Simulation summary

[harmonic transition-state theory on optB88-vdW//rev-vdW-DF2] the reaction Ir(MeCp)(cod)* → Ir(cyclo[C(CH2)CHCHCHCH])(cod)* + H* on Ir(111) precovered with 3.7 NH per nm², 1.61 nm² cell, cod: 1,5-cyclooctadiene (remark: the same calculation in rev-vdW-DF2 missed its lab check on clean surfaces' barriers; the layer has a lower arrangement that the search missed; the search may have missed a lower arrangement of the layer; may be too fast, as any rise to the separated fragments isn't counted): lg(k_fwd/s⁻¹) at 200 °C = 0.0, lg(k_fwd/s⁻¹) at 300 °C = 2.1, lg(k_fwd/s⁻¹) at 400 °C = 3.7
[harmonic transition-state theory on optB88-vdW//rev-vdW-DF2] the reaction Al(CH3)Cl2* → Al(CH3)Cl* + Cl* on Rh(100) (remark: the same calculation in rev-vdW-DF2 missed its lab check on barriers): lg(k_fwd/s⁻¹) at 200 °C = 11.5, lg(k_fwd/s⁻¹) at 300 °C = 11.7, lg(k_fwd/s⁻¹) at 400 °C = 11.9, log10 of the site-normalized backward rate constant in s⁻¹ at unit coverages, 300 °C = 8.9, log10 of the reactive uptake coefficient per gas-surface collision at T = 300 °C = 0.0